Simulation summary

formula & symmetry & case & theory & remark & result \\
\hline
Ga$_3$AlO$_6$ & Cm & (001) biaxial strain, ε = +1.5% & DFT-PBEsol & - & mean atomic volume 10 Å³/atom \\
WSSe & P3m1 & - & PET-OMAD-S+D3(BJ) (machine-learned potential) & - & mean atomic volume 18 Å³/atom \\
MoCoSi & F$\bar{4}$3m & - & DFT (LDA) & doubtful & formation energy -0.3 eV atom⁻¹ \\
In$_2$Ga$_2$P$_3$As & Pmm2 & uniaxial [100] strain of +2% & GLLB-SC & - & calculated smallest valence-to-conduction band gap at the same k-point 1.328 eV \\